First-principles data

At the DD-r2SCANH with spin-orbit coupling level, Cu2ZnSiTe3S in Cm shows a difference between the lowest direct and fundamental band gaps (E$_{dir}$ − E$_g$) in DD-r2SCANH of 0.12 eV.